Simulation summary

Calculations on a neutral N atom on Si's site in Si(001)-(2×1)-Br surface (periodic surface cell, 2.36 nm²) with r2SCAN+rVV10 (remark: includes a rearrangement of the surface; the dopant has lost some of that site's bonds) yield a mean N–host bond length with N in the top atomic layer of 1.80 Å and an average N–host bond length for N in the second atomic layer of 1.81 Å.